First-principles data

| Crystal | Case | Method | Remark | Result |
|---|---|---|---|---|
| decomposition of adsorbed CH2C(O)CHCC(CC)CC to adsorbed CH2C(O)CHCC(C)CC and adsorbed atomic carbon on the Ru(10-11) surface | - | harmonic transition-state theory on r2SCAN+rVV10//rev-vdW-DF2 | the same calculation in rev-vdW-DF2 missed its lab check on barriers | log10 k_fwd (s⁻¹) at 200 °C 2.2; log10 k_fwd (s⁻¹) at 300 °C 4.1; log10 k_fwd (s⁻¹) at 400 °C 5.4; base-10 logarithm of the per-site reverse rate constant in s⁻¹ at 300 °C and unit coverages -3.3 |
| *MoO(C6H6) → *Mo(C6H6) + *O on Mo(110) predosed with oxygen to 10.7 atoms nm⁻² | A = 1.12 nm² | harmonic transition-state theory on rev-vdW-DF2 | this method missed its lab check on clean surfaces' barriers; the layer rearranges into a higher form than its reference, and a lower one may exist; the layer has a lower arrangement that the search missed; the barrier may be far too high, as the path may not begin at the reactant's lowest pose; only an estimate, as no saddle converged; may be too fast, as any rise to the separated fragments isn't counted | log10 k_fwd (s⁻¹) at 200 °C -4.6; log10 k_fwd (s⁻¹) at 300 °C -1.6; log10 k_fwd (s⁻¹) at 400 °C 0.5 |